DFT results

compound  system  theory  vertical rise Δz of Cu at 143.52 fs [Å]  vertical rise Δz of Cu at 188.17 fs [Å]
Cl/Cu(100) at a coverage of 1.0 atoms/nm²  recoil ejection of Cu from the surface, 0 K, 1.01 nm² cell, one trajectory: Cu kicked outward along the normal with 5.337 eV, 8 Cu-Cu and 1 Cu-Cl bonds to the surface, 1.67 Å below the topmost atom  r2SCAN molecular dynamics  3.54  4.01